formula & space group & functional & remark & ΔE$_f$ [eV atom⁻¹] \\
\hline
Mo$_2$CrNiN & P4/mmm, No. 123 & RPA@PBEsol & doubtful: it includes the strain energy of another functional's geometry & -0.1 \\
LaIr$_2$In$_9$ & P6/mmm, No. 191 & HSE06 hybrid DFT & doubtful: it includes the strain energy of another functional's geometry & -0.3 \\
Ti$_3$TaC$_2$N$_2$ & R$\bar{3}$m, No. 166 & RPA@r²SCAN & - & -1.3 \\
AgAuBi$_8$ & C222, No. 21 & MACE-MPA-0 (machine-learned potential) & - & 0.0 \\
VFe$_2$ & I4/mmm, No. 139 & TPSS & doubtful: it includes the strain energy of another functional's geometry & -0.1 \\
InAlPSb & P3m1, No. 156 & r2SCAN meta-GGA & - & -0.3 \\
Fe3PtNi4 & Pmmm & AM05 & doubtful: it includes the strain energy of another functional's geometry & 0.0 \\
Hf3Pt & Pm-3n & r²SCAN+rVV10 & - & -0.6 \\
Ba$_2$Pd$_2$SeS$_3$ & Ima2, No. 46 & MACE-MPA-0+D3(BJ) (machine-learned potential) & - & -1.3 \\
AgCdSbS$_4$ & I$\bar{4}$, No. 82 & DFT-LDA & doubtful: it relaxed to a cell whose proportions differ from the given one's by over 8% & -0.3 \\
GaBiTe$_2$ & P$\bar{1}$, No. 2 & DFT (PBEsol) & - & -0.1 \\
BaNi$_4$O$_8$ & R$\bar{3}$m, No. 166 & AM05 & doubtful: it includes the strain energy of another functional's geometry & -1.1 \\
Hf3TaNi4 & P4/mmm & TM & doubtful: it includes the strain energy of another functional's geometry & -0.3 \\
Rb2YBiS4 & P2/m & DFT (PBEsol) & - & -1.4 \\
SrLa$_2$Nb$_2$O$_9$ & I4/mmm, No. 139 & LAK & doubtful: it includes the strain energy of another functional's geometry & -3.5 \\
CsScMgF6 & P312 & HSE06 hybrid DFT & doubtful: it includes the strain energy of another functional's geometry & -3.8 \\